Relaxed structures from a DFT study of the gas-phase oxidative addition RhH(PF3)3 + Si2H6 → RhH(SiH3)2(PF3)3

They can include metastable forms and fragments. Learned potentials proposed many of the starting structures.

A free molecule (9 F, 7 H, 3 P, 1 Rh and 2 Si atoms, singlet), relaxed in ωB97X-D3(BJ):
22
pbc="F F F"
Rh 0.119 -0.346 0.268
F -1.909 -1.511 -2.02
P -0.921 -1.88 -0.882
F -0.079 -2.938 -1.645
F -1.843 -2.843 -0.076
F 1.948 2.266 0.935
P 1.783 0.739 1.163
F 1.875 0.726 2.718
F 3.234 0.29 0.843
F -1.202 1 2.931
P -1.311 -0.213 1.962
F -1.37 -1.35 3.025
F -2.833 -0.137 1.637
H 0.95 -1.642 0.801
Si 1.375 -0.03 -1.761
H 0.483 0.104 -2.944
H 2.281 -1.181 -2.009
H 2.219 1.191 -1.706
Si -1.003 1.595 -0.651
H -1.545 2.5 0.405
H -0.096 2.437 -1.481
H -2.156 1.223 -1.514

A free molecule (9 F, 7 H, 3 P, 1 Rh and 2 Si atoms, singlet), relaxed in ωB97X-D3(BJ):
22
pbc="F F F"
Rh -0.236 -0.044 0.197
F -3.472 -0.656 0.231
P -2.106 -1.105 -0.375
F -2.525 -1.158 -1.875
F -2.207 -2.623 -0.047
F 1.23 0.721 -2.629
P 0.154 1.186 -1.608
F -1.005 1.464 -2.616
F 0.64 2.652 -1.407
F -0.756 1.307 3.115
P -0.953 1.537 1.591
F -2.466 1.92 1.615
F -0.36 2.974 1.483
H -0.126 -1.01 1.45
Si 0.97 -1.904 -0.721
H 2.332 -1.525 -1.181
H 1.109 -3.026 0.237
H 0.261 -2.44 -1.92
Si 1.991 0.349 0.976
H 2.702 -0.889 1.388
H 2.828 1.013 -0.06
H 1.993 1.257 2.158

A free molecule (9 F, 7 H, 3 P, 1 Rh and 2 Si atoms, singlet), relaxed in ωB97X-D3(BJ):
22
pbc="F F F"
Rh -0.205 0.103 -0.205
F -0.858 2.646 -2.188
P 0.26 1.661 -1.724
F 0.73 1.184 -3.129
F 1.385 2.702 -1.44
F 1.247 2.394 1.642
P 0.821 0.894 1.597
F 2.171 0.265 2.042
F 0.07 0.826 2.96
F -2.921 1.955 0.028
P -2.318 0.549 0.339
F -2.757 0.442 1.83
F -3.434 -0.32 -0.305
H -0.759 -0.802 -1.383
Si -0.446 -2.042 0.824
H -1.871 -2.312 1.165
H 0.312 -2.128 2.103
H 0.009 -3.166 -0.033
Si 1.786 -1.033 -0.911
H 2.351 -1.906 0.152
H 2.854 -0.046 -1.248
H 1.571 -1.867 -2.118
